Calculated properties

r2SCAN+rVV10 predicts that the band of the O-H stretch of weakly hydrogen-bonded OH bonded to Si (one mode per cell) at the reacting site before the step O-SiMe3* + InMe3 → O-InMe2* + SiMe4 (earlier: SiMe3(NMe2) binds at O-H and loses NMe2 as HNMe2) on Q³ α-cristobalite SiO2(101) surface (4.9 SiOH nm⁻²) (in-plane cell area of 1.6 nm²) (remark: not checked against measurements) has an infrared intensity (per cell, field normal to the surface) of 1.7 km/mol.